## Sc₂InSe (space group P6₃/mmc, #194)
PET-OMAD-S (machine-learned potential) results
average volume per atom: 21.8 Å3/atom

## HfTi₃C₂N₂ (space group C2/m, #12)
PET-OMat-S (machine-learned potential) results
average volume per atom: 10.5 Å3/atom

## Be₃Se₂S (space group C2/m, #12)
r²SCAN+D3(BJ) results
average volume per atom: 17.4 Å3/atom

## V₉W₂ (space group C2/m, #12)
vdW-DF3-opt2 results
average volume per atom: 13.6 Å3/atom

## CsK₂Li₃Se₃O₁₂ (space group Imm2, #44)
DFT (PBEsol) results
remark: doubtful: the cell's symmetry or starting geometry may have kept it from a lower structure
average volume per atom: 18.9 Å3/atom

## ordered Zr₀.₅Ti₀.₅Si₂ (space group Pmma, #51)
DFT (PBEsol) results
average volume per atom: 15.1 Å3/atom

## Cs2CoSe2F (space group P-3m1)
hybrid DFT (HSE06) results
average volume per atom: 24.4 Å3/atom

## Ti₄Nb₃ (space group I4/mmm, #139)
MACE-MPA-0 (machine-learned potential) results
remark: doubtful: it relaxed to a cell whose proportions differ from the given one's by over 8%
average volume per atom: 17.6 Å3/atom

## GaSiO₃ (space group P3̄1m, #162)
MACE-MPA-0 (machine-learned potential) results
average volume per atom: 12.0 Å3/atom

## Ge₂Sn₃SiC₆ (space group P1, #1)
DFT (r2SCAN) results
average volume per atom: 13.9 Å3/atom

## Sc₉Bi₃C₂N (space group P3̄m1, #164)
DFT (r2SCAN) results
average volume per atom: 18.7 Å3/atom

## Ba₄SbBr₅ (space group C2/m, #12)
DFT (PBEsol) results
average volume per atom: 38.9 Å3/atom

## Ca5Li (space group P-1)
DFT (PBEsol) results
average volume per atom: 37.5 Å3/atom

## Ba₂CaS₃ (space group Immm, #71)
hybrid DFT (HSE06) results
average volume per atom: 29.6 Å3/atom

## cubic molybdenum monocarbide (space group Fm3̄m, #225)
DFT (PBEsol) results
average volume per atom: 10.1 Å3/atom

## ZrTaSnSe₆ (space group Cm, #8)
r²SCAN+D3(BJ) results
average volume per atom: 24.9 Å3/atom